TPSS run on Al3PAs2 (Imm2, no. 44) finished: formation energy per atom = -0.54 eV per atom
rev-vdW-DF2 run on arsenic dioxide (Pnma, no. 62), 2D form, layer number N = 1 finished: formation energy per atom = -1.07 eV per atom
HSE06 run on Ba5Zn6 (P-6m2, no. 187) (remark: doubtful: it includes the strain energy of another functional's geometry) finished: formation energy per atom = -0.13 eV per atom
rMS-RPBEl run on Cs2UI4Br2 (I4/mmm, no. 139) (remark: doubtful: it includes the strain energy of another functional's geometry) finished: formation energy per atom = -1.28 eV per atom
r²SCAN+D3(BJ)-ATM run on ScZrSnC (P-6m2, no. 187) finished: formation energy per atom = -0.91 eV per atom
r²SCAN+rVV10 run on Sn6SiGe7 (R3m, no. 160) finished: formation energy per atom = 0.08 eV per atom
rev-vdW-DF2 run on Ge6As4SbP (Cm) finished: formation energy per atom = 0.00 eV per atom
mBEEF run on BaSr4Ca (P4/mmm, no. 123) (remark: doubtful: it includes the strain energy of another functional's geometry) finished: formation energy per atom = 0.03 eV per atom
r²SCAN+SOC run on SrPtAs (P-6m2, no. 187) (remark: doubtful: it includes the strain energy of another functional's geometry) finished: formation energy per atom = -1.14 eV per atom
PBEsol run on Sr4Pt2Cd6Al7Ga (I-42m, no. 121) finished: formation energy per atom = -0.36 eV per atom
PBEsol run on Cs2KRbTeSe5 (Cm) finished: formation energy per atom = -0.83 eV per atom
r²SCAN run on TiP2O6F2 (P-3m1, no. 164) (remark: doubtful: it includes the strain energy of another functional's geometry) finished: formation energy per atom = -2.84 eV per atom
HSE06 run on Hf3GaN (Cmcm, no. 63) (remark: doubtful: it includes the strain energy of another functional's geometry) finished: formation energy per atom = -1.08 eV per atom
HSE06 run on Ta2WMo2 (Fmm2, no. 42) (remark: doubtful: it includes the strain energy of another functional's geometry) finished: formation energy per atom = -0.09 eV per atom
PBEsol run on MgYAuCu (F-43m, no. 216) finished: formation energy per atom = -0.48 eV per atom
PBEsol run on Fe2PtNi5 (Cmmm) finished: formation energy per atom = -0.11 eV per atom
r²SCAN run on Ca2SnS3O (Pmc21, no. 26) finished: formation energy per atom = -1.70 eV per atom
WC run on PtCu (I41/amd, no. 141) (remark: doubtful: it includes the strain energy of another functional's geometry) finished: formation energy per atom = -0.08 eV per atom
HSE06 run on MnAu6Ag2 (C2/m, no. 12) (remark: doubtful: it includes the strain energy of another functional's geometry) finished: formation energy per atom = -0.16 eV per atom
PBEsol run on HfZr2N (Immm) finished: formation energy per atom = -1.01 eV per atom
PET-OMat-S+D3(BJ) (machine-learned potential) run on La2TeS2 (Fddd, no. 70) finished: formation energy per atom = -1.98 eV per atom
PBEsol run on LuBiO3 (Pnma, no. 62) finished: formation energy per atom = -2.40 eV per atom
r²SCAN run on Bi4SnSiO10 (Cm, no. 8) finished: formation energy per atom = -1.72 eV per atom
SCAN run on Sc2InGa4AlAs8 (Pm, no. 6) (remark: doubtful: it includes the strain energy of another functional's geometry) finished: formation energy per atom = -0.49 eV per atom
optB86b-vdW run on Ca2Pd2Bi (P4/mbm, no. 127) (remark: doubtful: it includes the strain energy of another functional's geometry) finished: formation energy per atom = -0.72 eV per atom
HSE06 run on MoPt4 (I4/m, no. 87) (remark: doubtful: it includes the strain energy of another functional's geometry) finished: formation energy per atom = -0.31 eV per atom
PBEsol run on Ti2Cu3Al (Cmmm, no. 65) finished: formation energy per atom = -0.15 eV per atom
r²SCAN run on Nb6WCN6 (P3m1, no. 156) finished: formation energy per atom = -1.14 eV per atom
PBEsol run on ZrSeS (Imma) finished: formation energy per atom = -1.47 eV per atom
HSE06 run on BaSrCaPbSe4 (P2/m) finished: formation energy per atom = -1.81 eV per atom
MACE-MPA-0 (machine-learned potential) run on Zn3CdO8 (R-3, no. 148) finished: formation energy per atom = -0.83 eV per atom
r²SCAN-L run on CoPtO3 (Cmmm, no. 65) (remark: doubtful: it includes the strain energy of another functional's geometry) finished: formation energy per atom = -0.83 eV per atom